First-principles data

crystal & space group & case & functional & remark & result \\
\hline
adsorbate reaction HI* + O* ⟶ OH* + I* on the (111) surface of rhodium & - & - & rev-vdW-DF2 & this method missed its lab check; a lower minimum lies just before the saddle; the top lies below the separated reactants or products & activation barrier from the separately adsorbed reactants -0.06 eV \\
SrHfO$_3$ with the perovskite structure & - & (001) film at +2% biaxial strain, space group Pnma, pseudocubic axes a ≤ b & PBEsol on r2SCAN+rVV10 geometries & this method missed its lab check & optical permittivity along a 4.46; optical permittivity along b 4.46; optical permittivity along c 4.40 \\
α-cristobalite SiO2(101) with 4.9 single silanols per nm² & - & F atom (bonded to Ga) of intact adsorbed GaF3, coverage 0.61 per nm² & PBEsol ΔSCF on r2SCAN+rVV10 geometries & not checked against measurements & core-level F 1s binding-energy shift (relative to F bonded to Ga in gaseous GaF3) -1.91 eV \\
gaseous ScEtCl2 & - & name: dichloro(ethyl)scandium & ωB97M-V//ωB97X-D3(BJ) & - & change in the cation's energy on relaxing from the neutral's geometry -0.86 eV; change in the anion's energy on relaxing from the neutral's geometry (the anion is rearranged) -0.48 eV \\
amorphous form of InGaZnO$_4$ & - & O atom (bonded to 3 In and 1 Zn; 3.55 Å from the defect) at an O vacancy (charge 0; the missing O was bonded to 1 In, 1 Ga and 1 Zn; nearest metals Zn at 1.6 Å, Ga at 1.9 Å, In at 1.9 Å, Ga at 2.6 Å and Ga at 3.0 Å) & HSE06 on r2SCAN geometries & such values missed their lab check; a learned potential made the glass; the sign means little, as η is near 1 & quadrupole coupling C_Q of ¹⁷O -2.47 MHz \\
HfSn & P213 & r2SCAN structure & HSE06 + Boltzmann transport with a constant mean free path & not checked against measurements; the lattice has imaginary phonons at 295 K in one or more functionals & transverse orbital magnetoresistance Δρ/ρ (averaged over three axes, with field times mean free path at 100 T nm) 0.91 %; transverse orbital magnetoresistance Δρ/ρ (averaged over three axes, with field times mean free path at 1000 T nm) 37 %; longitudinal orbital magnetoresistance Δρ/ρ (averaged over three axes, with field times mean free path at 100 T nm) 0.57 %; longitudinal orbital magnetoresistance Δρ/ρ (averaged over three axes, with field times mean free path at 1000 T nm) 18 % \\
IrAl & Pm-3m & Cl trapped at a vacancy of Ir, Cl next to 8 Al and 1 Ir, including the vacancy's formation, Cl taken from Cl2 gas, removed Ir referred to the pure element & r²SCAN & not checked against measurements; the real crystal is probably full of vacancies, unlike this ideal one & solution energy (without zero-point energy) 4.57 eV; solution energy (with zero-point energy) 4.59 eV \\
(001) surface of CuCl$_2$ & - & reaction Cu* + 2 Cl* + Hacac(g) → Cu vacancy + CuCl(acac)(g) + HCl(g) at a top Cu atom (originally bonded to 4 Cl), 1.67 nm² cell & r2SCAN+rVV10 & this method missed its lab check on which materials etch; a lower magnetic state may exist & overall reaction energy per atom removed 3.09 eV \\
MgO (magnesium oxide) & - & nearest-neighbor H$_{i}$–N$_{O}$ pair, charge 0, C3v symmetry, local vibrational mode: the 2nd highest of 2, a bend or wag of H across its bond to N, 2-fold degenerate & PBEsol at r2SCAN's lattice & - & harmonic wavenumber 1210 cm-1 \\
OH/H-terminated Si(100)-(2×1) (one of each per dimer, all OH on the same side of the dimer row) & - & band of the bend of SiH bonded to three Si (4 modes per cell) at the reacting site after the step O-H* + MoO2Cl2 → O-MoO2Cl* + HCl, 1.2 nm² cell & PBEsol & the product may have lower forms & harmonic wavenumber (intensity-weighted mean) 578 cm-1 \\
Ru(0001) (clean surface) & - & HfCl4 adsorbed on a full inhibitor layer of acetic acid (bound by AcOH → C2H3O2* + ½ H2; 7.6 per nm²), less one molecule per cell,, 1.57 nm² cell & r2SCAN+rVV10 & not checked against measurements; the inhibitors move aside, over an unknown barrier & molecular adsorption energy (negative if bound) -1.32 eV \\
one vanadium atom on an unsupported, defect-free monolayer of 1H-MoS$_2$ & - & - & rev-vdW-DF2 on r2SCAN+rVV10 geometries & the same calculation in r2SCAN+rVV10 missed its lab check & binding energy (at its deepest site, against the free atom, positive if bound) 2.66 eV; energy relative to the free atom (at the transition state for passing through) -0.52 eV \\